First-principles data

rev-vdW-DF2 predicts that the reaction Mo((CH3)3CN)2(NH2)* → Mo((CH3)3CNH)((CH3)3CN)(NH)* on Mo/N-terminated β-Mo2N(001) (remark: the program warned about an electronic state) has a N-H bond length in the transition state (breaking bond) of 1.32 Å, a d(N–H) at the transition state for the incipient bond of 1.33 Å, a magnitude of the imaginary vibrational wavenumber at the saddle point, slab kept rigid of 1685 cm^-1, a net Bader charge on the adsorbate in the activated complex of -1.09 e and a zero-point energy correction to the forward activation energy of -0.17 eV. LAK on r2SCAN geometries gives an In atom (bonded to 5 O; to 6 O without the defect; 3.78 Å from the defect) at interstitial H (charge -1; as a hydroxyl; nearest metals Zn at 2.4 Å, Ga at 2.5 Å, Ga at 2.5 Å, In at 2.7 Å and Zn at 3.2 Å) in InGaZnO<sub>4</sub> (amorphous) (remark: such values missed their lab check, which had only other elements; a learned potential made the glass; metals trap two of the electrons, and in HSE06 such forms are almost never as stable as charge +1; includes a lasting rearrangement of the glass; the sign means little, as η is near 1) a ¹¹⁵In quadrupolar coupling constant C_Q of 151 MHz. r2SCAN+rVV10 predicts that the reaction O-H* + HfCl4 → O-HfCl3* + HCl on native cobalt oxide, modelled as wurtzite CoO(0001) with 5.7 bridging OH/nm² (supercell area of 1.40 nm²) (remark: this method missed its lab check on barriers; other bonds change too; the products lie above the transition state; the saddle covers only an earlier part of the step; the saddle covers only part of the step) has a ΔE‡ relative to the separated reactants of -2.52 eV. r2SCAN with HSE06 band edges gives a Mo atom occupying a Mg lattice site in MgAl<sub>2</sub>O<sub>4</sub> spinel (remark: less sure for a partly filled d or f shell; the host's gap may be too narrow) a (2+/+) double donor level above the valence band of 4.18 eV, a (2+/+) double donor level below the conduction band of 3.00 eV, a (+/0) donor level above the valence band of 5.02 eV, a (+/0) donor level below the conduction band of 2.16 eV, a (0/-) acceptor level above the valence band of 6.21 eV and a (0/-) acceptor level below the conduction band of 0.98 eV. scalar-relativistic r2SCAN gives an isolated neutral Ba–Hg atom pair (best candidate found for the electronic ground state) an energy of the second-lowest electron configuration found relative to the lowest at r = 1.1 Å of 0.96 eV, an energy of the second-lowest electron configuration found relative to the lowest at r = 1.2 Å of 0.99 eV, an energy of the second-lowest electron configuration found relative to the lowest at r = 1.5 Å of 0.99 eV, an energy of the second-lowest electron configuration found relative to the lowest at r = 1.6 Å of 0.95 eV, an energy of the second-lowest electron configuration found relative to the lowest at r = 1.8 Å of 0.75 eV and an energy of the second-lowest electron configuration found relative to the lowest at r = 2 Å of 0.45 eV. rev-vdW-DF2 predicts that bare Rh(111) with adsorbed AlMe2Cl (coverage 1.01 per nm², reacted: split into AlCH3Cl (on Rh) and CH3 (on Rh), 1 Al-C bond opened) (remark: the same calculation in r2SCAN+rVV10 missed its lab check; counts from the monomer, though the vapour can be largely dimers; other products may be lower) has a reactive adsorption energy from the gas (negative if exothermic) of -2.17 eV. r2SCAN + T-matrix and Boltzmann transport gives an Er atom occupying a Sn lattice site in cassiterite (SnO<sub>2</sub>) (defects of charge -1, no scattering by free electrons or holes, mean over crystal directions) (remark: this method missed its lab check on dopants that give free carriers; the defect's scattering is probably a little low) a 300 K lattice thermal conductivity at a defect density of 1E17 cm-3 of 47.1 W/m·K, a phononic thermal conductivity at 300 K with 1 × 10¹⁸ defects per cubic centimeter of 46.9 W/m·K, a lattice thermal conductivity (LTC) with 1 × 10^19 defects/cm^3 at T = 300 K of 45.1 W/m·K, a κ<sub>latt</sub>(300 K) at a defect concentration of 1×10²⁰ cm⁻³ of 35.4 W/m·K and a κ<sub>L</sub> at 300 K with 1 × 10²¹ defects/cm³ of 18.0 W/m·K. scalar-relativistic ωB97M-V gives an isolated pair of neutral Fe and Te atoms (lowest electronic state found, relative to the separate atoms) (remark: not checked against measurements) a pair potential V(r) at r = 1.3 Å of 43.45 eV, a pair potential V(r) at r = 1.4 Å of 28.01 eV, a pair potential V(r) at r = 1.5 Å of 17.42 eV, a pair potential V(r) at r = 1.6 Å of 10.22 eV, a pair potential V(r) at r = 1.8 Å of 2.397 eV and a pair potential V(r) at r = 2 Å of -0.787 eV. r2SCAN ΔSCF on r2SCAN+rVV10 geometries predicts that an O atom (in C2H6AlO3; bonded to 2 O) of the adsorbed product of the step O-AlMe2* + O3 → O-AlMe(CH2-OOOH)* (earlier: AlMe3 monomer binds at O-H and loses Me as CH4) on SiO<sub>2</sub>(101) (α-cristobalite, single SiOH: 4.9 nm⁻²) (areal coverage of 0.61 per square nanometer) (remark: not checked against measurements; the product may have lower forms; less sure, as electrons probably drifted into a level that the hole pulls down) has a core-level O 1s binding-energy shift (relative to O bonded to 2 O in gaseous O3) of -6.88 eV and a final-state (screening) part of the O 1s shift (relative to O bonded to 2 O in gaseous O3) of -1.97 eV. LAK on r2SCAN geometries gives an In atom (bonded to 6 O at 2.11 to 2.38 Å) in amorphous oxide of In and Zn in the atomic ratio 1:3 (quenched sample no. 2, free of defects) (remark: such values missed their lab check, which had only other elements; a learned potential made the glass) a ¹¹⁵In quadrupolar coupling constant C_Q of 228 MHz. CCSD(T)//ωB97X-D3(BJ) predicts that the Cl-loss channel forming TaCl(OH)⁻ in DEA to gaseous TaCl<sub>2</sub>(OH) (remark: not checked against measurements; a ground state's spin is unsure) has a thermodynamic threshold (T = 0 K) of 3.70 eV. rev-vdW-DF2 predicts that an ordered monolayer of the thiol C8H18S (R-SH → RS* + H*, R = octyl, H* on a surface anion) on bare wurtzite ZnO(10-10) (grafting density 3.98 molecules/nm², 2 per simulation cell) (remark: not checked against measurements) has a per-molecule reaction energy ΔE<sub>r</sub> (from the uncoated surface and gaseous reactant, ΔE<sub>r</sub> < 0 favorable) of -2.42 eV and an area-normalised energy of reaction between the uncoated substrate and the vapour (negative when exothermic) of -9.6 eV/nm². PBE0-D3(BJ) on r2SCAN+rVV10 geometries gives the reaction Si-H + H2 → Si-H + H2 of one molecule with one Si-H bond in a-Si:H with 10 at.% H (H<sub>12</sub>Si<sub>108</sub> model) (mean from a sample of 3 typical bonds) (remark: barely checked against measurements; a learned potential made the glass; probably about 0.2 eV too low, to judge by coupled cluster on molecules) an E<sub>a</sub> (from the molecule's lowest state next to the bond) of 2.36 eV. rev-vdW-DF2 gives a single Br-for-Al substitution in the surface plane of NiAl(110) with mixed Al/Ni termination (Br shifts off the site during geometry optimization) (remark: metastable, as the impurity lies lower away from the site) a vertical offset of Br above the highest atoms of the clean substrate of 1.75 Å, an off-center displacement of Br of 2.30 Å, a shortest Br–Ni distance of 2.41 Å, a shortest Br–Al distance of 2.49 Å, a net charge on bromine (Bader partitioning) of -0.59 e and a maximum host-atom displacement of 0.14 Å. r2SCAN+rVV10 predicts that H2O adsorbed on bare α-Al2O3(1-102) (coverage 0.82 per nm², intact) has an adsorption energy E<sub>ads</sub> (negative = exothermic) of -1.61 eV. r2SCAN on r2SCAN+rVV10 geometries gives an F atom (in HF, which has no bond to the surface; bonded to H) of reacted atomic F (turned into HF (with H from the slab, with no bond to the surface)) on Ru(0001) slab with H adatoms in threefold fcc sites at full monolayer coverage (areal coverage of 0.99 per square nanometer) (remark: other products may be lower) a Q<sub>Bader</sub> of F (ground state) of -0.81 e. r2SCAN predicts that Si3Ge (P-4m2) with Sb on 4.17% of the Si sites (1.5×10²¹ cm⁻³) (ordered alloy, periodic array of neutral dopants, site beside 2 Si and 2 Ge, at the undoped r2SCAN lattice, site symmetry mm2, no spin-orbit coupling) (remark: the same calculation in HSE06 missed its lab check; another form is close in energy, and other methods may prefer it; the sampled k-points may miss some valleys) has a m*<sub>opt</sub> (undoped host + jellium, same electron concentration) of 0.461 m_0 and an unscreened plasma frequency of the undoped host with the same number of electrons in a jellium background of 2.12 eV. PBEsol predicts that polar Pca2₁ HfO<sub>2</sub> containing Ca on 6.25% of cation sites together with compensating O-site vacancies on 3.12% of O sites (film orientation (111), -2% biaxial strain, Hf<sub>30</sub>Ca<sub>2</sub>O<sub>62</sub> simulation cell, one quasi-random structure) (remark: not checked against measurements) has a mean static dielectric constant at fixed strain of 21.2, an out-of-plane static dielectric constant at fixed strain of 23.2, a ⟨ε<sub>∞</sub>⟩ of 5.01, an ε<sub>a</sub> at fixed strain (static, long axis) of 19.0, an ε<sub>22</sub>^S (static) of 21.7 and a static dielectric constant parallel to the polarization axis c at constant strain of 22.8. RPBE//rev-vdW-DF2 predicts that the elementary step Ta(NH<sub>2</sub>)Cl<sub>2</sub>* → Ta(NH)Cl<sub>2</sub>* + H* on the N-terminated (10-11) surface of ε-phase TaN (remark: this method puts whole depositions too far uphill) has a reaction energy E<sub>rxn</sub>, non-interacting separate adsorbates of -1.29 eV. r2SCAN predicts that diffusion of interstitial Ag in W<sub>2</sub>C (P-31m, No. 162) (remark: not checked against measurements) has an activation energy for migration within the (001) plane of 1.56 eV, an E<sub>m</sub> (3D), upper bound of 3.40 eV and a highest saddle-point energy along the Ag diffusion path relative to bulk Ag of 7.67 eV. r2SCAN gives In-doped wurtzite AlN with In on 25% of cation sites, filling adjacent (0001) planes one after another (no external stress, supercell composition Al<sub>36</sub>In<sub>12</sub>N<sub>48</sub>, one polar domain) (remark: not checked against measurements) a second-order elastic constant C11 of 330 GPa, a second-order elastic constant C12 of 119 GPa, a second-order elastic constant C13 of 102 GPa, a second-order elastic constant C33 of 371 GPa and a second-order elastic constant C44 of 84 GPa. PBE0-D3(BJ)//ωB97X-D3(BJ) predicts that the gas-phase dissociative electron attachment e⁻ + HfMeF → HfMe⁻ + F (remark: not checked against measurements; the spin-orbit correction may lower a closed shell slightly too much) has a thermodynamic threshold (T = 0 K) of 6.47 eV. detailed balance with unit sticking on rev-vdW-DF2 gives SiH<sub>2</sub>Cl<sub>2</sub>* on Si-terminated NbSi<sub>2</sub>(10-12) (remark: this method missed its lab check on binding energies; some starts fell apart, so it may be short-lived) a log10 k<sub>des</sub>(200 °C) in s⁻¹ of 7.1, a log10 k<sub>des</sub>(300 °C) in s⁻¹ of 8.7 and a log10 k<sub>des</sub>(400 °C) in s⁻¹ of 9.9. r2SCAN with spin–orbit coupling predicts that HfP<sub>2</sub> (Pnma, No. 62) (relaxed using the r2SCAN functional, b the shortest axis and c the longest) has a ballistic conductance per unit area across the (001) plane of 0.0769 ×10¹⁵ S/m², a ballistic conductance per unit area across the (100) plane of 0.153 ×10¹⁵ S/m², a ballistic conductance per unit area across the (010) plane of 0.119 ×10¹⁵ S/m², a ballistic conductance per unit area across the (110) plane of 0.132 ×10¹⁵ S/m², a ballistic conductance per unit area across the (101) plane of 0.136 ×10¹⁵ S/m² and a ballistic conductance per unit area across the (011) plane of 0.116 ×10¹⁵ S/m². r2SCAN on r2SCAN+rVV10 geometries predicts that a surface Ti atom (bonded to 5 O and Cl; 2.5 Å below the surface's top heavy atom; one of 7 alike) of chlorinated rutile TiO2(110), with 2.6 terminal Cl and 2.6 bridging Cl per nm² has a Q<sub>Bader</sub> of Ti (ground state) of 2.28 e, a Ti Bader charge (core-hole state, incl. hole charge) of 2.06 e and a spread of the Ti 2p3/2 initial-state shifts across like atoms (highest minus lowest) of 0.39 eV. CCSD(T)//ωB97X-D3(BJ) predicts that the gas-phase dissociative ionization e⁻ + SiF2(NEt2) → SiF2 + NEt2⁺ (rearranged) + 2 e⁻ (remark: not checked against measurements) has a thermodynamic threshold (T = 0 K) of 7.14 eV. HSE06-D3//r2SCAN+rVV10 predicts that TiCl4 adsorbed on bare GaAs(110) (coverage 0.74 per nm², intact) (remark: the same calculation in r2SCAN+rVV10 missed its lab check) has an adsorption energy E<sub>ads</sub> (negative = exothermic) of -1.28 eV. HSE06 ΔSCF predicts that an In atom (bonded to 5 O at 2.06 to 2.16 Å; 2.6 Å from the defect's centre; 3.2 Å into the amorphous In3GaZn2O8 from the interface) at N on O's site with added H (charge +2; 1.6 Å into the amorphous In3GaZn2O8 from the interface) in a stack of amorphous HfO2 on amorphous In3GaZn2O8 (remark: atoms' shifts narrowly missed their lab check; one small model of the interface; includes a wider rearrangement of the stack; a lower structure may be missing) has an In 3d core-level shift (CLS) referenced to the same atom in the defect-free cell of 0.57 eV. r2SCAN+rVV10 gives wurtzite ZnO doped with 4.17% Ca on the cation sites (fully relaxed Zn<sub>46</sub>Ca<sub>2</sub>O<sub>48</sub> supercell, one special quasi-random structure) a Zn effective coordination number of 4.0, a mean bond length of zinc atoms of 1.969 Å, a Ca effective coordination number of 4.0, a mean bond length of calcium atoms of 2.191 Å, an O effective coordination number of 3.9 and a mean bond length of oxygen atoms of 1.973 Å. LAK on r2SCAN geometries gives a Ga atom (bonded to 4 O at 1.80 to 1.93 Å) in amorphous In-Ga-Zn oxide (In:Ga:Zn = 1:4:1) (defect-free, quenched sample 2) (remark: such values missed their lab check; a learned potential made the glass) a ⁷¹Ga QCC (C_Q) of 14.7 MHz. HSE06-D3(BJ)//r2SCAN+rVV10 predicts that the reaction GeH2(g) → GeH2* (addition to dangling bonds; the Ge atom bridges the two sites) at the two atoms of one dimer (bare Si and bare Si) on hydrogen-passivated (2×1) reconstruction of the silicon (001) surface, outside the reaction site (surface supercell of 2.36 nm²) (remark: not checked against measurements) has a ΔE<sub>rxn</sub> from the separated reactants to the product of -3.18 eV. PBE0-D3(BJ)//ωB97X-D3(BJ) predicts that the gas-phase dissociative ionization e⁻ + Si(NMe2)2(NEtMe) → Si(NMe2)2 + NEtMe⁺ (rearranged) + 2 e⁻ (remark: not checked against measurements) has a thermodynamic threshold (T = 0 K) of 7.29 eV.